DFT results

Task: estimate the r2SCAN result for oxygen vacancy with 2 incorporated hydrogen atoms near the interface of amorphous La2O3 on amorphous HfO2 (within non-crystalline HfO2, 0.5 Å from interface no. 1) (remark: one site in one model; a metastable level in HSE06; the glass itself may hold the carrier; the same calculation in HSE06 missed its lab check).
Answer: ε(0/-1) − E_VBM, a-La2O3 3.67 eV and ε(-1/-2) − E_VBM, a-La2O3 3.52 eV

Task: estimate the HSE06 result for oxygen vacancy near the a-La2O3/a-SiO2 interface (within a-La2O3, 6.1 Å beyond interface 1, first shell of 4 La) (remark: one site in one model; the glass itself may hold the carrier; includes a wider rearrangement of the stack; this method missed its lab check).
Answer: ε(0/-1) − E_VBM, a-La2O3 3.94 eV, trap depth below the conduction band of amorphous La2O3, 0/-1 transition 0.78 eV, ε(0/-1) − E_VBM, a-SiO2 6.10 eV and trap depth below the conduction band of amorphous SiO2, 0/-1 transition 1.37 eV